DFT results

| crystal | case | functional | remark | mean ICOHP per F-Si bond, added F with 1 Si neighbors [eV] | mean F-Si bond order (ICOBI) for added F bonded to 1 Si |
|---|---|---|---|---|---|
| partially F-substituted Si(100)-(2×1):H (one H per dimer atom, 6.8 H nm⁻² exchanged for F) | 1.18 nm² cell | r2SCAN+rVV10 | from a provisional projection | -8.17 | 0.67 |
| 4H-SiC(0001), with one H on each top Si atom, after adsorbing 1.0 HF per nm² | 0.98 nm² cell | r2SCAN+rVV10 | a rebuilt layer, which a real surface needn't reach; from a provisional projection; on the hexagonally stacked one of this polytype's two terraces | -8.56 | 0.64 |
| β-Si3N4(0001) with 6.0 OH and 6.0 NH per nm², after replacing 0.7 OH per nm² by F | 1.50 nm² cell | r2SCAN+rVV10 | from a provisional projection; the starting surface has a lower form | -8.71 | 0.64 |
| α-cristobalite SiO2(101) surface carrying 4.9 fluorine atoms per nm² on which 1.2 oxygen atoms per nm² have then been exchanged for 2 F apiece | 1.63 nm² cell | r2SCAN+rVV10 | from a provisional projection | -9.10 | 0.67 |